{"compound": "rutile TiO2", "space_group": "P42/mnm", "system": "Pd on Ti's site, charge +1, spin 1/2, about C1 symmetry, nucleus: Ti with 6 O at 1.82 to 2.19 Å, 2.19 Å from the atom with the most spin", "method": "r²SCAN on HSE06 geometries", "remark": "hardly checked against measurements for such a metal; a lower, rearranged state exists; in a test radical the isotropic part was over 25% off the all-electron value", "⁴⁷Ti Fermi contact term a_iso [MHz]": 2.59, "A_dip(⁴⁷Ti) (A∥ = A_iso + 2A_dip) [MHz]": -0.13}